First-principles data

Within rMS-RPBEl, Sb$_{Se}$ (site 3 of 3) in W$_2$Nb$_2$S$_5$Se$_3$ (space group P1) (site fraction 1/6) is found to have a density of states within about 0.4 eV of the Fermi energy of 0.556 states/eV per atom. Within PBEsol, C15 Pt$_2$Er (remark: not the ground state) is found to have a density of states within about 0.4 eV of the Fermi energy of 2.173 states/eV per atom, a spin polarisation in the vicinity of the Fermi level of -72.34 % and a maximum local spin moment of 2.514 Bohr magnetons. A neutral Pd vacancy in Zr3Pd2Zn7 (space group C2/m) (36-atom cell) was studied in PBEsol, where its density of states within about 0.4 eV of the Fermi energy equals 0.807 states/eV per atom. Pb$_{Mo}$ (site 2 of 4) in Mo$_{15}$Ta (space group Pm-3m) (site fraction 1/30) was studied in r²SCAN, where its density of states within about 0.4 eV of the Fermi energy equals 0.542 states/eV per atom. A neutral Al vacancy in RuCuAl4 (space group I4/mmm) (24-atom cell) was studied in OFR2, where its density of states within about 0.4 eV of the Fermi energy equals 0.442 states/eV per atom. Within TASK, Ni$_2$Pd$_2$GeSi (space group P4mm) is found to have a density of states within about 0.4 eV of the Fermi energy of 0.179 states/eV per atom. Neutral Mg$_{Ti}$ (site 3 of 3) in Ni$_6$Ti$_5$Mg (space group C2/m) (24-atom supercell) was studied in MN12-L, where its density of states within about 0.4 eV of the Fermi energy equals 0.785 states/eV per atom. Y$_5$S$_6$ (space group C2/m) was studied in TASK, where its density of states within about 0.4 eV of the Fermi energy equals 0.336 states/eV per atom. Re substituting for Mn in B2 MnPd (space group Pm-3m) (1 in 16) was studied in optB88-vdW, where its density of states within about 0.4 eV of the Fermi energy equals 0.725 states/eV per atom, its spin polarisation in the vicinity of the Fermi level equals -0.05 % and its maximum local spin moment equals 3.879 Bohr magnetons. Within HSE06, In$_{Zn}$ (site 3 of 3) in ordered Mg$_{0.25}$Zn$_{0.75}$Cu (space group P4/mmm) (site fraction 1/12) is found to have a density of states within about 0.4 eV of the Fermi energy of 0.222 states/eV per atom. Cu$_2$AuMg (space group I4/mmm) was studied in r²SCAN-L, where its density of states within about 0.4 eV of the Fermi energy equals 0.295 states/eV per atom. Within HSE12s, Hg$_{Zn}$ (12-fold site) in Zn$_6$BaSi$_2$ (space group P4/mmm) (site fraction 1/24) (remark: doubtful) is found to have a density of states within about 0.4 eV of the Fermi energy of 0.236 states/eV per atom. Within HSE06, Na$_{Si}$ in tantalum disilicide (space group P3$_1$12) (site fraction 1/18) is found to have a density of states within about 0.4 eV of the Fermi energy of 0.232 states/eV per atom. Sn$_{Sb}$ (site 2 of 3) in AuLa$_2$Sb$_4$ (space group P-4m2) (12.5% Sn doping) was studied in MVS (remark: doubtful), where its density of states within about 0.4 eV of the Fermi energy equals 0.415 states/eV per atom. Within PBEsol, neutral Au$_{Mg}$ in AuMg$_3$N (space group Pm-3m) (40-atom supercell) is found to have a density of states within about 0.4 eV of the Fermi energy of 0.316 states/eV per atom. Within r²SCAN, neutral Y$_{i}$ in GaYLa$_2$N (space group P4/mmm) (30-atom supercell) is found to have a density of states within about 0.4 eV of the Fermi energy of 0.509 states/eV per atom.